According to LDA, Co4ZrHf (space group F-43m) has a cell volume per atom of 12.6 Å3/atom.